[r²SCAN-D4/SMD//B3LYP-D4] neutral hydrolysis of the Si-O bond of Si(CH2OH)(OH)2-OSiH3 in water (cluster model of a low-k film or silane monolayer), neat H₂O, associative path, 3 added explicit H₂O (remark: this method missed its lab check; the change with temperature is unreliable): log10 of the Eyring rate per bond in s⁻¹ (80 °C, in pure water) = 1.6, log10 of the Eyring rate per bond in s⁻¹ (160 °C, in pure water) = 1.8
[r²SCAN-D4/SMD//B3LYP-D4] aqueous cleavage of the In-O bond of In(OH)2(H2O)-OGa(OH)2(H2O) (a cluster model of an oxide of In, Ga, Zn or Sn, such as IGZO or ITO) by HF with H3O⁺, 3 extra explicit H2O, [preassociated etchant] = 1 M, via initial coordination of the entering group to the metal (remark: this method missed its lab check; the change with temperature is unreliable; the metal has fewer neighbors than in many solids, so may react far more easily than its film; the metal may hold too few waters; ωB97M-V's barriers on metals are below measured ones; forms with a further bridge, which can be much lower, were left out): log10 of the Eyring rate per bond in s⁻¹ (80 °C, 1 mol/L of preassociated etchant) = 6.3
[DLPNO-CCSD(T)/CBS//B3LYP-D4 plus ωB97M-V/SMD solvation] the aqueous cleavage of the Si-N bond of Si(OH)F2-NHSiH3 (a cluster model of silicon nitride) by HF with HCl, 3 further explicit waters, etchant at 1 mol/L, its parts already together, associative path (remark: this method missed its lab check; the change with temperature is unreliable; ωB97M-V's Si-N barriers are far below those from measured etch rates): log10 of the Eyring rate per bond in s⁻¹ (80 °C, 1 mol/L of preassociated etchant) = 5.5
[PBE0-D3(BJ)/SMD//B3LYP-D4] the aqueous oxidation of the Si-Si bond of SiH(OSiH3)2-SiH3 (a cluster model of silicon's native oxide) by HO2⁻, 3 further explicit waters, etchant at 1 mol/L, multistep oxidation (remark: this method missed its lab check; the change with temperature is unreliable): log10 of the Eyring rate per bond in s⁻¹ (80 °C, 1 mol/L of etchant) = 8.0
[PBE0-D3(BJ)/SMD//B3LYP-D4] the aqueous cleavage of the Ti-O bond of Ti(OH)3-OTi(OH)3 (a cluster model of TiO2) by HF, 3 further explicit waters, etchant at 1 mol/L, a path on which the metal first binds the new group (remark: this method missed its lab check; the change with temperature is unreliable; the metal has fewer neighbors than in many solids, so may react far more easily than its film; the metal may hold too few waters; ωB97M-V's barriers on metals are below measured ones; forms with a further bridge, which can be much lower, were left out): log10 of the Eyring rate per bond in s⁻¹ (80 °C, 1 mol/L of etchant) = 4.9
[PBE0-D3(BJ)/SMD//B3LYP-D4] Zr-N cleavage by F⁻(aq) in ZrF3-NHZr(OH)3 (oxidized Zr nitride surface, cluster model), 1 M etchant, 3 more waters treated explicitly, bond from the metal to the incoming group forms first (remark: this method missed its lab check; the change with temperature is unreliable; the metal has fewer neighbors than in many solids, so may react far more easily than its film; the metal may hold too few waters; ωB97M-V's barriers on metals are below measured ones; forms with a further bridge, which can be much lower, were left out): log10 of the Eyring rate per bond in s⁻¹ (80 °C, 1 mol/L of etchant) = 2.3
[ωB97M-V/C-PCM//B3LYP-D4] Sn-N cleavage by aqueous OH⁻ etchant on surface-oxidized Sn nitride (surface cluster model Sn(OH)3-NHSn(OH)3), 3 additional explicit water molecules, 1 M etchant, hydrolysis (remark: this method missed its lab check; the change with temperature is unreliable; the metal has fewer neighbors than in many solids, so may react far more easily than its film; the metal may hold too few waters; ωB97M-V's barriers on metals are below measured ones; forms with a further bridge, which can be much lower, were left out): log10 of the Eyring rate per bond in s⁻¹ (80 °C, 1 mol/L of etchant) = 3.9
[r²SCAN-D4/SMD//B3LYP-D4] the aqueous cleavage of the Ge-Si bond of GeH2(SiH3)-SiH3 (a cluster model of SiGe) by water (helped by NH3), 3 further explicit waters, etchant at 1 mol/L, direct path with no adduct (remark: this method missed its lab check; the change with temperature is unreliable; ωB97M-V's barriers for Ge and SiGe are far above those from measured etch rates): log10 of the Eyring rate per bond in s⁻¹ (80 °C, 1 mol/L of etchant) = -11.0
[ωB97M-V/SMD//B3LYP-D4] oxidation of the Ge–Ge bond in the Ge model cluster GeH2(GeH3)-GeH3 by aqueous HOCl, one-step oxidation pathway at c_etchant = 1 M, model with 3 additional explicit H₂O (remark: this method missed its lab check; B3LYP-D4 and ωB97M-V disagree, so the saddle may be misplaced; only the oxidant's O transfer was searched, and its Cl transfer may be much faster; ωB97M-V's barriers for Ge and SiGe are far above those from measured etch rates): log10 of the Eyring rate per bond in s⁻¹ (25 °C, 1 mol/L of etchant) = -12.3, log10 of the second-order Eyring rate constant per bond in L mol⁻¹ s⁻¹ (25 °C, dilute limit) = -12.3
[LC-ωPBE-D3(BJ)/SMD//B3LYP-D4] Ti–O bond scission in aqueous Ti(OH)3-OTi(OH)3, a molecular model of TiO2, by H2O with the aid of NH3, 3 additional explicit water molecules, 1 M etchant, hydrolysis (remark: this method missed its lab check; the change with temperature is unreliable; B3LYP-D4 and ωB97M-V disagree, so the saddle may be misplaced; the metal has fewer neighbors than in many solids, so may react far more easily than its film; the metal may hold too few waters; ωB97M-V's barriers on metals are below measured ones; forms with a further bridge, which can be much lower, were left out): log10 of the Eyring rate per bond in s⁻¹ (80 °C, 1 mol/L of etchant) = 7.0
[PBE0-D3(BJ)/SMD//B3LYP-D4] aqueous reaction of water with the TiO2 model cluster Ti(OH)3-OTi(OH)3 that breaks the Ti–O bond, +3 explicit H2O, pure H2O, hydrolysis (remark: this method missed its lab check; the change with temperature is unreliable; the metal has fewer neighbors than in many solids, so may react far more easily than its film; the metal may hold too few waters; ωB97M-V's barriers on metals are below measured ones; forms with a further bridge, which can be much lower, were left out): log10 of the Eyring rate per bond in s⁻¹ (80 °C, in pure water) = 3.7, log10 of the Eyring rate per bond in s⁻¹ (160 °C, in pure water) = 3.4
[PBE0-D3(BJ)/SMD//B3LYP-D4] aqueous cleavage of the Si-H bond of SiH(CH3)2-H (a cluster model of hydrogen-rich SiC or SiCO) by F⁻, 3 additional explicit water molecules, 1 M etchant, associative mechanism (remark: this method missed its lab check; the change with temperature is unreliable): log10 of the Eyring rate per bond in s⁻¹ (80 °C, 1 mol/L of etchant) = -3.2
[PBE0-D3(BJ)/SMD//B3LYP-D4] Ga-P bond oxidation in an aqueous medium with H2O2 as the oxidizing agent (GaP represented by a GaCl2(H2O)-PH2 cluster), stepwise oxidative pathway, 1 M etchant, 3 added explicit waters (remark: this method missed its lab check; the change with temperature is unreliable; B3LYP-D4 and ωB97M-V disagree, so the saddle may be misplaced; the metal has fewer neighbors than in many solids, so may react far more easily than its film; the metal may hold too few waters; ωB97M-V's barriers on metals are below measured ones): log10 of the Eyring rate per bond in s⁻¹ (80 °C, 1 mol/L of etchant) = -0.9
[ωB97M-V/C-PCM//B3LYP-D4] the aqueous cleavage of the Hf-O bond of Hf(OH)3-OHf(OH)3 (a cluster model of HfO2) by water, 2 further explicit waters, in pure water, hydrolysis (remark: this method missed its lab check; the change with temperature is unreliable; the metal has fewer neighbors than in many solids, so may react far more easily than its film; the metal may hold too few waters; ωB97M-V's barriers on metals are below measured ones; forms with a further bridge, which can be much lower, were left out): log10 of the Eyring rate per bond in s⁻¹ (80 °C, in pure water) = 2.0, log10 of the Eyring rate per bond in s⁻¹ (160 °C, in pure water) = 3.9
[ωB97M-V/C-PCM//B3LYP-D4] H3PO4-induced splitting of YF2(H2O)-OY(OH)2(H2O) (Y2O3 model cluster) at its Y–O bond under aqueous conditions, 1 M etchant, 3 more waters treated explicitly, bond from the metal to the incoming group forms first (remark: this method missed its lab check; the change with temperature is unreliable; rough, as its top isn't a saddle; the metal has fewer neighbors than in many solids, so may react far more easily than its film; the metal may hold too few waters; ωB97M-V's barriers on metals are below measured ones; forms with a further bridge, which can be much lower, were left out): log10 of the Eyring rate per bond in s⁻¹ (80 °C, 1 mol/L of etchant) = 3.0, log10 of the Eyring rate per bond in s⁻¹ (160 °C, 1 mol/L of etchant) = 4.4
[ωB97M-V/C-PCM//B3LYP-D4] aqueous cleavage of the Si-N bond of Si(NH2)F2-NHSiH3 (a cluster model of silicon nitride) by the HO2⁻ anion with its O-O bond intact, 3 additional explicit water molecules, 1 M etchant, associative mechanism (remark: this method missed its lab check; the change with temperature is unreliable; ωB97M-V's Si-N barriers are far below those from measured etch rates): log10 of the Eyring rate per bond in s⁻¹ (80 °C, 1 mol/L of etchant) = 6.8
[LC-ωPBE-D3(BJ)/SMD//B3LYP-D4] Si(SiH3)3-H + HO2⁻ reaction (aqueous Si-H oxidation, cluster model of Si), additional explicit waters: none, etchant: 1 mol/L, oxidation mechanism: stepwise (remark: this method missed its lab check; the change with temperature is unreliable; B3LYP-D4 and ωB97M-V disagree, so the saddle may be misplaced; with so few waters the barrier may be far off): log10 of the Eyring rate per bond in s⁻¹ (80 °C, 1 mol/L of etchant) = -2.1
[LC-ωPBE-D3(BJ)/SMD//B3LYP-D4] Ge-O bond breaking by OH⁻(aq) in GeO2 modeled as a Ge(OGeH3)(OH)2-OGeH3 cluster, 3 additional explicit water molecules, 1 M etchant, associative mechanism (remark: this method missed its lab check; the change with temperature is unreliable): log10 of the Eyring rate per bond in s⁻¹ (80 °C, 1 mol/L of etchant) = 5.5
[PBE0-D3(BJ)/SMD//B3LYP-D4] Si-O bond breaking by OH⁻(aq) in SiO2 modeled as a Si(OSiH3)F2-OSiH3 cluster, 2 additional explicit water molecules, 1 M etchant, associative mechanism (remark: this method missed its lab check; the change with temperature is unreliable): log10 of the Eyring rate per bond in s⁻¹ (80 °C, 1 mol/L of etchant) = 4.5
[PBE0-D3(BJ)/SMD//B3LYP-D4] aqueous-phase oxidation by the ClO⁻ anion of the Ge–H bond in SiGe modeled as a GeH2(SiH3)–H cluster, one-step oxidation pathway at c_etchant = 1 M, model with 3 additional explicit H₂O (remark: this method missed its lab check; the change with temperature is unreliable; B3LYP-D4 and ωB97M-V disagree, so the saddle may be misplaced; only the oxidant's O transfer was searched, and its Cl transfer may be much faster; ωB97M-V's barriers for Ge and SiGe are far above those from measured etch rates): log10 of the Eyring rate per bond in s⁻¹ (80 °C, 1 mol/L of etchant) = -4.1
[LC-ωPBE-D3(BJ)/SMD//B3LYP-D4] Zr–O cleavage reaction Zr(OSiH3)2(OH)–OSiH3 + H2O2 in water (zirconium silicate cluster model, O–O bond unbroken), 1 M etchant, 3 more waters treated explicitly, bond from the metal to the incoming group forms first (remark: this method missed its lab check; the change with temperature is unreliable; the metal has fewer neighbors than in many solids, so may react far more easily than its film; the metal may hold too few waters; ωB97M-V's barriers on metals are below measured ones; forms with a further bridge, which can be much lower, were left out): log10 of the Eyring rate per bond in s⁻¹ (80 °C, 1 mol/L of etchant) = 7.3
[DLPNO-CCSD(T)/CBS//B3LYP-D4 plus ωB97M-V/SMD solvation] the aqueous cleavage of the Si-Si bond of SiH3-SiH3 (a cluster model of silicon) by OH⁻, 6 further explicit waters, etchant at 1 mol/L, associative path (remark: this method missed its lab check; the change with temperature is unreliable): log10 of the Eyring rate per bond in s⁻¹ (80 °C, 1 mol/L of etchant) = 3.6
[LC-ωPBE-D3(BJ)/SMD//B3LYP-D4] Si-N bond scission by aqueous HF in Si(OH)3-NHSiH3 (a model cluster for Si3N4), 1 further explicit water, etchant at 1 mol/L, associative path (remark: this method missed its lab check; the change with temperature is unreliable; ωB97M-V's Si-N barriers are far below those from measured etch rates): log10 of the Eyring rate per bond in s⁻¹ (80 °C, 1 mol/L of etchant) = 2.1
[LC-ωPBE-D3(BJ)/SMD//B3LYP-D4] the aqueous cleavage of the Si-O bond of SiF-O at a corner of the prism Si6O9, on the edge between its two triangles, whose other corners bear H (a cluster model of SiO2) by OH⁻, 3 further explicit waters, etchant at 1 mol/L, associative path (remark: this method missed its lab check; the change with temperature is unreliable): log10 of the Eyring rate per bond in s⁻¹ (80 °C, 1 mol/L of etchant) = 3.5
[ωB97M-V/C-PCM//B3LYP-D4] Ga-N bond breaking by HF2⁻(aq) in GaN modeled as a GaF2(H2O)-NHGa(OH)2(H2O) cluster, 1 M etchant, 3 more waters treated explicitly, bond from the metal to the incoming group forms first (remark: this method missed its lab check; the change with temperature is unreliable; rough, as its top isn't a saddle; the metal has fewer neighbors than in many solids, so may react far more easily than its film; the metal may hold too few waters; ωB97M-V's barriers on metals are below measured ones; forms with a further bridge, which can be much lower, were left out): log10 of the Eyring rate per bond in s⁻¹ (80 °C, 1 mol/L of etchant) = 6.5
[r²SCAN-D4/SMD//B3LYP-D4] aqueous cleavage of the Si-Sb bond of SiH2(OH)-SbH2 (a cluster model of antimony-doped silicon) by water (helped by H3PO4), reactants plus 3 explicit H2O, etchant conc. 1 M, direct non-adduct route (remark: this method missed its lab check; the change with temperature is unreliable): log10 of the Eyring rate per bond in s⁻¹ (80 °C, 1 mol/L of etchant) = 1.2, log10 of the Eyring rate per bond in s⁻¹ (160 °C, 1 mol/L of etchant) = 1.4
[r²SCAN-D4/SMD//B3LYP-D4] aqueous oxidation of a corner SiF-Si linkage in an H-terminated 10-atom Si cluster that represents the (111) surface, by H2O2 in the presence of HF, stepwise oxidation mechanism, with 3 additional explicit waters, etchant as a preformed complex at 1 M (remark: this method missed its lab check; the change with temperature is unreliable): log10 of the Eyring rate per bond in s⁻¹ (80 °C, 1 mol/L of preassociated etchant) = 1.9
[r²SCAN-D4/SMD//B3LYP-D4] Ge-Si bond breaking by OH⁻(aq) in SiGe modeled as a Ge(SiH3)(OH)2-SiH3 cluster, 1 further explicit water, etchant at 1 mol/L, associative path (remark: this method missed its lab check; the change with temperature is unreliable; with so few waters the barrier may be far off; ωB97M-V's barriers for Ge and SiGe are far above those from measured etch rates): log10 of the Eyring rate per bond in s⁻¹ (80 °C, 1 mol/L of etchant) = 2.5
[r²SCAN-D4/SMD//B3LYP-D4] aqueous Si-Cl hydrolysis on post-halogen-etch Si (Si(SiH3)3-Cl cluster) with H3O⁺ as the acid, 2 additional explicit water molecules, 1 M etchant, associative mechanism (remark: this method missed its lab check; the change with temperature is unreliable; rough, as its top isn't a saddle; probably too high, as the hydronium must stay beside the bond): log10 of the Eyring rate per bond in s⁻¹ (80 °C, 1 mol/L of etchant) = -0.7, log10 of the Eyring rate per bond in s⁻¹ (160 °C, 1 mol/L of etchant) = 0.2
[r²SCAN-D4/SMD//B3LYP-D4] aqueous oxidation of the Si-H bond of SiH(CH3)2-H (a cluster model of hydrogen-rich SiC or SiCO) by HO2⁻, one-step oxidation pathway at c_etchant = 1 M, model with 3 additional explicit H₂O (remark: this method missed its lab check; the change with temperature is unreliable): log10 of the Eyring rate per bond in s⁻¹ (80 °C, 1 mol/L of etchant) = 4.3
[PBE0-D3(BJ)/SMD//B3LYP-D4] aqueous cleavage of the Si-O bond of Si(OH)2-O in the ring Si(OH)2O(SiH2O)3 (a cluster model of SiO2) by HF with HCl, 1 M pre-complexed etchant, +3 explicit H2O, associative route (remark: this method missed its lab check; the change with temperature is unreliable): log10 of the Eyring rate per bond in s⁻¹ (80 °C, 1 mol/L of preassociated etchant) = 2.3
[r²SCAN-D4/SMD//B3LYP-D4] the aqueous cleavage of the Si-O bond of SiF3-OSiH3 (a cluster model of SiO2) by H3PO4, 2 further explicit waters, etchant at 1 mol/L, associative path (remark: this method missed its lab check; the change with temperature is unreliable): log10 of the Eyring rate per bond in s⁻¹ (80 °C, 1 mol/L of etchant) = 4.5, log10 of the Eyring rate per bond in s⁻¹ (160 °C, 1 mol/L of etchant) = 4.3